DFT results

Formula & Space group & System & Theory & Near-Fermi-level density of states (DOS, window half-width ≈ 0.2 eV) [states/eV per atom] \\
\hline
Sc5S2(001) surface & C2/c & film 9.3 angstroms in thickness & DFT (r2SCAN) & 1.196 \\